First-principles data

When a freestanding sheet of PbSnSe2 is calculated with PBEsol+SOC (remark: doubtful: it includes the strain energy of another functional's geometry), the formation energy per atom is -0.4 eV atom⁻¹.
We ran MACE-MPA-0 (machine-learned potential) on EuAg3Au2 [Cmmm] and found that its formation energy per atom is -0.3 eV atom⁻¹.
When GeSi5 [Imm2, #44] is calculated with PET-OMAD-S (machine-learned potential), the formation energy per atom is 0.0 eV atom⁻¹.
When CdLi4P2 [R-3m, #166] is calculated with DFT (PBE), the formation energy per atom is -0.6 eV atom⁻¹.
We ran DFT-LDA on ordered SnTe0.5Se1.5 [C2/m, #12] and found that its formation energy per atom is -0.2 eV atom⁻¹.
We ran DFT (PBE) on Ag2CuTeS3I [Cm, #8] and found that its formation energy per atom is -0.1 eV atom⁻¹.
When HfGeTe4 [Cmc21, #36] is calculated with DFT (PBEsol), the formation energy per atom is -0.5 eV atom⁻¹.
We ran DFT (PBE) on ThCr2Si2-type Co2SrP2 (remark: doubtful: it includes the strain energy of another functional's geometry) and found that its formation energy per atom is -0.8 eV atom⁻¹.